DFT results

formula; system; theory; remark; result
isolated neutral Zn–Ba diatomic system; lowest-lying state found, measured from the free-atom dissociation limit; scalar-relativistic CCSD(T); not checked against measurements; "interatomic potential energy U(r) at r = 1 Å 178.0 eV; interatomic potential energy U(r) at r = 1.1 Å 115.4 eV; interatomic potential energy U(r) at r = 1.2 Å 77.11 eV; interatomic potential energy U(r) at r = 1.3 Å 52.65 eV; interatomic potential energy U(r) at r = 1.4 Å 36.49 eV; interatomic potential energy U(r) at r = 1.5 Å 25.64 eV"
splitting of chemisorbed SiH₂Cl into adsorbed SiH₂ and a chlorine adatom on Si-terminated NbSi₂(101̄2); -; optB88-vdW//rev-vdW-DF2; the same calculation in rev-vdW-DF2 missed its lab check; E_TS − E_IS, with the adsorbed reactant as initial state 0.14 eV